Simulation summary

We ran PET-MAD-S 1.6 (machine-learned potential) on a neutral Rb<sub>Fr</sub> center in FrRbSb<sub>3</sub> (Fmmm, no. 69) (30-atom cell, from the pure elements) and found that its formation energy is -0.01 eV.

When a (001) film of CoNi2Al2 (about 7 Å thick (on the ordered crystal's own axes), with Cu for the outermost Ni) is calculated with DFT-HSE06, the density of states within about 0.2 eV of the Fermi level is 0.255 states/eV per atom, the spin polarisation near the Fermi level is 7.64 % and the largest spin moment on one atom is 0.794 μB.

When a neutral Pt-on-Au antisite in PtPd3Au2 (P4/mmm) (24-atom cell) is calculated with HSE12s, the density of states within about 0.4 eV of the Fermi level is 0.802 states/eV per atom.

We ran MACE-MPA-0 (machine-learned potential) on Nb<sub>2</sub>Mo (I4/mmm, no. 139) and found that its shear modulus (Hill average) is 39.08 GPa, its Young's modulus (Hill average) is 110.3 GPa, its elastic constant C11 is 368.6 GPa, its elastic constant C12 is 125.2 GPa, its elastic constant C13 is 132.7 GPa and its elastic constant C33 is 358.6 GPa.

We ran PET-OMAD-S (machine-learned potential) on Hf substituting for Ti in TiVRu (I4mm) (1 in 9) and found that its substitution energy is 0.54 eV.

We ran DFT-r2SCAN on a Sn<sub>Pt</sub> center in pyrite-type PtN<sub>2</sub> (1 in 8) and found that its calculated widest gap near the Fermi level is 1.366 eV and its calculated gap between filled and empty levels is 1.366 eV.

When a neutral Ca interstitial in CaTeO4 (I41/a) (24-atom cell) is calculated with DFT-r2SCAN, the largest shift of a host atom is 1.400 Å.

We ran PBEsol+DMFT on an Au<sub>Co</sub> center (next to 6 Co and 6 Ru) in Ru<sub>2</sub>IrCo<sub>2</sub> (R3m, no. 160) (25% Au) and found that its largest lasting moment of a d shell in the paramagnet is 0.605 μB and its largest instantaneous moment of a d shell is 1.623 μB.

We ran DFT-r2SCAN on a Pb<sub>Ga</sub> center in Ag<sub>2</sub>Ga<sub>2</sub>S<sub>3</sub>Te (C2, no. 5) (1 in 8) and found that its substitution energy is 1.68 eV.

We ran DFT-PBEsol on the (110) surface of ScNi<sub>2</sub>Sb (Fm-3m, no. 225) (8.7 Å film) (remark: doubtful) and found that its density of states within about 0.2 eV of the Fermi level is 0.536 states/eV per atom.

We ran rVV10 on NaHg5S6 (P1) (far pair) (remark: doubtful: the cell, or its vacuum, may be too small for this result) and found that its interaction energy of the pair (negative for attraction) is -0.219 eV.

When Cd10S2Te3Se5 (Pm) is calculated with DFT-r2SCAN, the density is 5.444 g/cm³, the mean distance to the nearest neighbour is 2.652 Å, the lattice constant a is 7.594 Å, the lattice constant b is 4.401 Å, the lattice constant c is 18.11 Å and the β of the conventional cell is 97.86 °.

When Ga<sub>7</sub>P<sub>3</sub>As<sub>4</sub> (R3, no. 146) is calculated with DFT-HSE06, the calculated widest gap near the Fermi level is 1.970 eV and the calculated gap between filled and empty levels is 1.970 eV.

When Rb4AuBr2Cl (P2/m) is calculated with DFT-PBEsol (remark: doubtful), the hole mass (harmonic mean over directions) is 2.010 m_e.

We ran r2SCAN+rVV10 on Co substituting for Ir in LiSr3IrO6 (R-3c) (1 in 4) (remark: doubtful: the run may have ended in a false, metastable or unconverged electronic or spin state) and found that its density of states within about 0.4 eV of the Fermi level is 0.283 states/eV per atom, its spin polarisation near the Fermi level is -94.00 % and its largest spin moment on one atom is 1.165 μB.

When Zr4MoC4 (I4/m) is calculated with MACE-MPA-0 (machine-learned potential), the formation energy is -0.71 eV/atom.